{"compound": "2H-MoSe2", "space_group": "P63/mmc", "system": "Hf on Mo's site", "method": "r2SCAN+rVV10 with HSE06 band edges", "remark": "spin-orbit coupling matters here, and is left out; less sure for a partly filled d or f shell; a lower state may be missing", "acceptor ionization energy (0/-) [eV]": 0.33, "(0/-) acceptor level below the conduction band [eV]": 1.06}
{"compound": "one additional Ga atom in an amorphous borosilicate network with four B atoms per 15 Si atoms", "system": "mean over the most stable site of each cell", "method": "DD-PBE0 on r2SCAN geometries", "remark": "not checked against measurements; the glass is a bond-switching model", "(3+/+) transition level above the valence band [eV]": 2.65, "(+/0) donor level above the valence band [eV]": 7.46}
{"compound": "Si (silicon)", "system": "Pt at a substitutional site paired with Sn at a substitutional site (Pt_Si–Sn_Si), N↑ − N↓ equivalent to 1 μB at q = +1 and 0 μB at q = 0", "method": "HISS", "remark": "the spin is unsure; this method missed its lab check", "(+/0) donor level above the valence band [eV]": 0.46, "donor ionization energy (+/0) [eV]": 0.96}
{"compound": "tetragonal PTO", "space_group": "P4mm, no. 99", "system": "In-for-Pb substitution (In_Pb)", "method": "r2SCAN with HSE06 band edges", "remark": "the host's gap is unsure; this method missed its lab check", "(+/-) transition level above the valence band [eV]": 2.04, "(+/-) transition level below the conduction band [eV]": 1.02}
{"compound": "MgO (magnesia)", "system": "Co-for-Mg substitution (Co_Mg), minimum-energy configuration at every charge state", "method": "HSE06", "remark": "the spin is unsure; not checked against measurements", "(+/0) donor level above the valence band [eV]": 1.74, "pressure coefficient of ε(+1/0) − EV [meV/GPa]": 27, "pressure coefficient of EC − ε(+1/0) [meV/GPa]": 37}
{"compound": "ordered In0.125Al0.875N", "space_group": "Cm, no. 8", "system": "H-for-N substitution (H_N), ordered alloy, 4b site with 3 Al and 1 In nearest neighbors at an average distance of 1.92 Å", "method": "DD-RSH-CAM", "(2+/0) transition level above the valence band [eV]": 3.04, "(2+/0) transition level below the conduction band [eV]": 2.19, "acceptor ionization energy (0/-) [eV]": 5.10, "(0/-) acceptor level below the conduction band [eV]": 0.12}
{"compound": "monoclinic HfO2", "space_group": "P21/c", "system": "interstitial Ir, net spin 1 μB at charge 0 and 0 μB at charge -1, in a metastable form at charge -1", "method": "HISS", "remark": "one charge is never the lowest (negative U); this method missed its lab check", "acceptor ionization energy (0/-) [eV]": 4.80, "(0/-) acceptor level below the conduction band [eV]": 1.78}
{"compound": "cubic yttria", "system": "interstitial Mo (Mo_i)", "method": "HSE06", "remark": "a lower state may be missing; less sure for a partly filled d or f shell; the host's gap may be too narrow; this method missed its lab check", "(5+/4+) transition level above the valence band [eV]": 1.06, "(5+/4+) transition level below the conduction band [eV]": 4.59, "(4+/3+) transition level above the valence band [eV]": 1.42, "(4+/3+) transition level below the conduction band [eV]": 4.24, "(3+/2+) triple donor level above the valence band [eV]": 2.95, "(3+/2+) triple donor level below the conduction band [eV]": 2.70}
{"compound": "2H-WSe2", "space_group": "P63/mmc", "system": "Bi on Se's site", "method": "DD-RSH-CAM", "remark": "spin-orbit coupling matters here, and is left out; this method missed its lab check", "acceptor ionization energy (0/-) [eV]": 0.29, "(0/-) acceptor level below the conduction band [eV]": 1.22}
{"compound": "Sb substituting for Ga in free-standing monolayer GaTe", "method": "HSE06", "remark": "such values missed their lab check", "(+/0) donor level above the valence band [eV]": 0.56, "donor ionization energy (+/0) [eV]": 1.62, "ε(+1/0) − E_vac [eV]": -5.17, "acceptor ionization energy (0/-) [eV]": 1.99, "(0/-) acceptor level below the conduction band [eV]": 0.18, "ε(0/-1) − E_vac [eV]": -3.74}
{"compound": "3R-MoS2", "space_group": "R3m", "system": "Na on Mo's site", "method": "HSE06", "acceptor ionization energy (0/-) [eV]": 0.09, "(0/-) acceptor level below the conduction band [eV]": 1.25, "(-/2-) double acceptor level above the valence band [eV]": 0.75, "(-/2-) double acceptor level below the conduction band [eV]": 0.59}
{"compound": "BN (boron nitride)", "space_group": "F-43m, no. 216", "system": "missing B atom (V_B), minimum-energy configuration at every charge state", "method": "HSE06", "remark": "not checked against measurements", "acceptor ionization energy (0/-) [eV]": 2.27, "pressure coefficient of ε(0/-1) − EV [meV/GPa]": 2, "pressure coefficient of EC − ε(0/-1) [meV/GPa]": 1}
{"compound": "substitutional defect Mn_Hf in an unsupported 1T-HfS2 sheet one monolayer thick", "method": "HSE06", "remark": "such values missed their lab check", "acceptor ionization energy (0/-) [eV]": 1.00, "(0/-) acceptor level below the conduction band [eV]": 1.18, "ε(0/-1) − E_vac [eV]": -6.06, "(-/2-) double acceptor level above the valence band [eV]": 1.69, "(-/2-) double acceptor level below the conduction band [eV]": 0.49, "ε(-1/-2) − E_vac [eV]": -5.37}
{"compound": "beta-Ga2O3", "space_group": "C2/m", "system": "Ni on Ga's site, on the Ga site with 6 O neighbours at a mean 2.00 Å, net spin 0 μB at charge +1 and 1 μB at charge 0", "method": "r2SCAN", "remark": "this method missed its lab check", "(+/0) donor level above the valence band [eV]": 0.78, "donor ionization energy (+/0) [eV]": 2.24}
{"compound": "alpha-quartz GeO2", "space_group": "P3121", "system": "Hf on Ge's site, in its lowest form at each charge", "method": "HSE06", "remark": "not checked against measurements", "(+/0) donor level above the valence band [eV]": 0.17, "pressure coefficient of ε(+1/0) − EV [meV/GPa]": 31, "pressure coefficient of EC − ε(+1/0) [meV/GPa]": 25}
{"compound": "ordered In0.75Al0.25As", "space_group": "P-43m, no. 215", "system": "interstitial Ru (Ru_i), alloy with an ordered atomic arrangement", "method": "DD-RSH-CAM", "remark": "a lower state may be missing; spin-orbit coupling matters here, and is left out; less sure for a partly filled d or f shell; this method missed its lab check", "(+/0) donor level above the valence band [eV]": 0.60, "donor ionization energy (+/0) [eV]": 0.56}
{"compound": "wurtzite cadmium selenide", "system": "interstitial Mo (Mo_i)", "method": "r2SCAN+rVV10 with HSE06 band edges", "remark": "a lower state may be missing; spin-orbit coupling matters here, and is left out; less sure for a partly filled d or f shell; an unsure finite-size correction", "(3+/2+) triple donor level above the valence band [eV]": 0.84, "(3+/2+) triple donor level below the conduction band [eV]": 0.74}
{"compound": "substrate-free 1L 2H-MoTe2 with one Ni adatom", "method": "r2SCAN+rVV10 + SOC", "remark": "the same atoms are lower as another defect; such values missed their lab check", "(+/0) donor level above the valence band [eV]": -0.32, "donor ionization energy (+/0) [eV]": 1.36, "ε(+1/0) − E_vac [eV]": -5.27}
{"compound": "interstitial O in amorphous In-Zn oxide (In:Zn = 1:3)", "system": "at a site where it rests at charge 0 as a peroxide ion, with O bonded to Zn at 1.94 Å, Zn at 2.09 Å, In at 2.42 Å, and O bonded to Zn at 2.01 Å, In at 2.16 Å, Zn at 2.50 Å", "method": "HSE06", "remark": "a learned potential made the glass; not checked against measurements, and a related check on crystals missed; one site in one model", "(0/2-) transition level above the valence band [eV]": 1.62}
{"compound": "α-quartz SiO2", "space_group": "P3221", "system": "interstitial Ag", "method": "HSE06", "remark": "a lower state may be missing; less sure for a partly filled d or f shell; a charge may not be stable; the carriers may be the host's own; the host's gap may be too narrow; this method missed its lab check", "(2+/+) double donor level above the valence band [eV]": 0.25, "(2+/+) double donor level below the conduction band [eV]": 7.57}
{"compound": "In adatom defect in free-standing monolayer InSe", "method": "dielectric-dependent range-separated hybrid r2SCAN", "remark": "a shallow level, mostly set by the cell's size; depends on the cell's size; such values missed their lab check", "(+/0) donor level above the valence band [eV]": 2.44, "donor ionization energy (+/0) [eV]": 0.74, "ε(+1/0) − E_vac [eV]": -4.51}
{"compound": "cuprite (copper(I) oxide)", "system": "Mg-for-Cu substitution (Mg_Cu)", "method": "HSE06", "remark": "spin-orbit coupling matters here, and is left out; this method missed its lab check", "(+/0) donor level above the valence band [eV]": 1.59, "donor ionization energy (+/0) [eV]": 0.44}
{"compound": "CaF2", "space_group": "Fm-3m", "system": "O on F's site", "method": "r2SCAN with HSE06 band edges", "remark": "the carriers may be the host's own; a charge may not be stable; the host's gap may be too narrow; this method missed its lab check", "(2+/+) double donor level above the valence band [eV]": 0.68, "(2+/+) double donor level below the conduction band [eV]": 8.77}
{"compound": "2H-WS2", "space_group": "P63/mmc", "system": "Cd on W's site", "method": "HSE06", "acceptor ionization energy (0/-) [eV]": 0.31, "(0/-) acceptor level below the conduction band [eV]": 1.28, "(-/2-) double acceptor level above the valence band [eV]": 1.11, "(-/2-) double acceptor level below the conduction band [eV]": 0.48}
{"compound": "orthorhombic tantalum(V) nitride", "system": "Ge-for-Ta substitution (Ge_Ta), 8f Wyckoff site, 6 N neighbours, mean distance 2.09 Å", "method": "G0W0 from r2SCAN + r2SCAN relaxation energies", "remark": "not converged with the cell's size; not checked against measurements", "(3+/2+) triple donor level above the valence band [eV]": 0.68}
{"compound": "substitutional N at the O site in low-density amorphous InGaZnO4 (ρ = 4.75 g/cm³)", "system": "first shell of the O site before the defect is introduced: Ga at 1.83 Å, Zn at 2.00 Å, In at 2.06 Å", "method": "HSE06", "remark": "a learned potential made the glass; not checked against measurements, and a related check on crystals missed; one site in one model", "(+/-) transition level above the valence band [eV]": 1.73}
{"compound": "an extra Al atom in amorphous CaMgSi2O6", "system": "mean over cells' lowest sites", "method": "HSE06 on r2SCAN geometries", "remark": "not checked against measurements; a learned potential made the glass", "(3+/+) transition level above the valence band [eV]": 3.85}
{"compound": "ZnO (zinc(II) oxide)", "system": "missing Zn atom (V_Zn), N↑ − N↓ equivalent to 3 μB at q = +1 and 2 μB at q = 0", "method": "DD-r2SCAN", "(+/0) donor level above the valence band [eV]": 0.86, "donor ionization energy (+/0) [eV]": 2.49}
{"compound": "C on N's site in free-standing monolayer ZrNCl (β)", "method": "r2SCAN+rVV10", "remark": "one charge is never the lowest in HSE06 (negative U); such values missed their lab check", "(+/0) donor level above the valence band [eV]": 0.93, "donor ionization energy (+/0) [eV]": 1.26, "ε(+1/0) − E_vac [eV]": -6.01, "acceptor ionization energy (0/-) [eV]": 0.93, "(0/-) acceptor level below the conduction band [eV]": 1.26, "ε(0/-1) − E_vac [eV]": -6.02}
{"compound": "4H-SiC", "space_group": "P63mc", "system": "Al on C's site, on the 2b site with 4 Si neighbours at a mean 1.88 Å", "method": "r2SCAN with HSE06 band edges", "remark": "a lower state may be missing; an unsure finite-size correction; a charge may not be stable; the host's gap may be too narrow; this method missed its lab check", "(3+/2+) triple donor level above the valence band [eV]": 0.68, "(3+/2+) triple donor level below the conduction band [eV]": 2.46}
{"compound": "ordered Hf0.5Zr0.5O2", "space_group": "P21, no. 4", "system": "Si-for-O substitution (Si_O), chemically ordered alloy, host site 2a with 2 Zr/1 Hf/1 O coordination, d_avg = 2.21 Å", "method": "HSE06", "remark": "a charge may not be stable; the host's gap may be too narrow", "(2+/+) double donor level above the valence band [eV]": 3.96, "(2+/+) double donor level below the conduction band [eV]": 1.78, "(+/0) donor level above the valence band [eV]": 3.99, "donor ionization energy (+/0) [eV]": 1.76}
{"compound": "InP (indium(III) phosphide)", "system": "Re-for-In substitution (Re_In)", "method": "r2SCAN+rVV10 with HSE06 band edges", "remark": "spin-orbit coupling matters here, and is left out; less sure for a partly filled d or f shell", "(+/0) donor level above the valence band [eV]": 0.55, "donor ionization energy (+/0) [eV]": 0.87}